Simulation summary

a-InGaZnO4, O atom (bonded to 3 Ga; 3.04 Å from the defect) at an O vacancy (charge 0; the missing O was bonded to 1 In, 1 Ga and 1 Zn; nearest metals In at 1.6 Å, Ga at 1.7 Å, Zn at 2.2 Å, Zn at 3.0 Å and Ga at 3.6 Å); DFT (r2SCAN) (remark: not checked against measurements; a learned potential made the glass; with the core hole its sign may differ); initial-state O 1s binding-energy shift (relative to its element's mean in the defect-free film): 0.76 eV; initial-state O 1s binding-energy shift (relative to the same atom without the defect): 0.03 eV